Simulation summary

PET-MAD-S 1.6 (machine-learned potential) gives FrLiHgSe₂ (francium lithium mercury selenide) [I4̄m2] a formation energy of -1.02 eV/atom.
HSE06 predicts that strontium orthostannate [Cmce] has a formation energy of -2.43 eV/atom.
LDA predicts that intermetallic Y₃Sc₇ [C2/m] (remark: doubtful: it includes the strain energy of another functional's geometry) has a formation energy of 0.09 eV/atom.
r²SCAN+D3(BJ) predicts that a 2D sheet of Ni₃GeTe₂ [P6₃/mmc] (number of layers: 1) has a formation energy of -0.18 eV/atom.
LDA predicts that a 2D sheet of ScBi₂SbSe₆ [Cm] (number of layers: 1) (remark: doubtful: it includes the strain energy of another functional's geometry) has a formation energy of -0.61 eV/atom.
r2SCAN gives ThNF [R-3m] a formation energy of -3.14 eV/atom.
PBEsol predicts that Na₂BeGeCl₆ [R3] has a formation energy of -1.41 eV/atom.
r²SCAN+D3(BJ) gives BiSbOS₂ [Cm] (remark: doubtful: it includes the strain energy of another functional's geometry) a formation energy of -0.76 eV/atom.
optB88-vdW predicts that Sc4HfN4 [R-3m] (remark: doubtful: it includes the strain energy of another functional's geometry) has a formation energy of -2.03 eV/atom.
SevenNet-0 (machine-learned potential) gives Sr₄Zn₄BiAs₃F₄ [I4mm] a formation energy of -1.81 eV/atom.
r²SCAN+D3(BJ) gives ordered MoS₀.₅SeTe₀.₅ [C2/m] a formation energy of -0.69 eV/atom.
PBEsol predicts that intermetallic Ir₈Al [I4/mmm] has a formation energy of -0.11 eV/atom.
LDA predicts that intermetallic La₂Zn₂CdGa₂ [C2/m] has a formation energy of -0.48 eV/atom.
PET-OMAD-S (machine-learned potential) predicts that intermetallic TiPt₈ [I4/mmm] has a formation energy of -0.46 eV/atom.
PBEsol gives LaY₂RhPd₂Sn₃ [Amm2] a formation energy of -0.97 eV/atom.
r2SCAN predicts that ordered Pt₃Ge₁.₅Si₀.₅ [Amm2] has a formation energy of -0.50 eV/atom.